crystal, symmetry, case, functional, result
Co2NiCu, P21/m, +1.5% uniaxial strain along [100], EAM (force field), "E(ε) − E(0) 1.420 meV atom⁻¹; uniaxial stress (+ tensile, − compressive) 2.674 GPa"
orthorhombic B3 Cr2, Cmcm, +2.4% shear strain between [100] and [001], PET-OMat-S (machine-learned potential), E(ε) − E(0) 2.855 meV atom⁻¹; shearing stress (τ) 4.836 GPa
trigonal Al3 Ga1 N2 P2, P3m1, -0.75% biaxial strain in the (11-20) plane, OFR2, E(ε) − E(0) 1.318 meV atom⁻¹; direction-averaged in-plane stress σ_ip (positive for tension) -1.730 GPa
PbFCl-type gadolinium oxide chloride, -, -3% uniaxial strain along [001], SevenNet-0 (machine-learned potential), "E(ε) − E(0) 1.561 meV atom⁻¹; uniaxial stress (+ tensile, − compressive) -0.968 GPa"
tetragonal Ag1 Ga1 Hg2 Te4, I-42m, -2.25% biaxial strain in the (001) plane, GGA-PBEsol, E(ε) − E(0) 4.700 meV atom⁻¹; direction-averaged in-plane stress σ_ip (positive for tension) -1.052 GPa
Ag2GeS3, Cmc21, -3.6% uniaxial strain along [010], SOGGA, "E(ε) − E(0) 4.103 meV atom⁻¹; uniaxial stress (+ tensile, − compressive) -1.662 GPa"
tetragonal Cr2 Ta5 V1, I4/mmm, "+4.5% biaxial strain in the (110) plane, other dimensions held", HSE, E(ε) − E(0) 83.22 meV atom⁻¹; direction-averaged in-plane stress σ_ip (positive for tension) 17.36 GPa
epsilon-Cu3Sn, Pmmn, +1.5% shear strain between [010] and [100], PET-OMat-S (machine-learned potential), E(ε) − E(0) 0.500 meV atom⁻¹; shearing stress (τ) 0.771 GPa
tetragonal Al5 Ni4 Pt1, P4/m, -1% biaxial strain in the (001) plane, SevenNet-l3i5 (machine-learned potential), E(ε) − E(0) 0.389 meV atom⁻¹; direction-averaged in-plane stress σ_ip (positive for tension) -0.463 GPa
hexagonal Au1 C2 Ge1 Hf4, P-6m2, +3% biaxial strain in the (0001) plane, PET-OMat-S (machine-learned potential), E(ε) − E(0) 22.87 meV atom⁻¹; direction-averaged in-plane stress σ_ip (positive for tension) 7.263 GPa
orthorhombic Nb1 Ni1 Si3, Cmmm, -0.8% uniaxial strain along [001], SevenNet-l3i5 (machine-learned potential), "E(ε) − E(0) 0.335 meV atom⁻¹; uniaxial stress (+ tensile, − compressive) -0.945 GPa"
cubic strontium aluminum niobate, Fm-3m, +1.5% biaxial strain in the (111) plane, GGA-PBEsol, E(ε) − E(0) 6.076 meV atom⁻¹; direction-averaged in-plane stress σ_ip (positive for tension) 5.432 GPa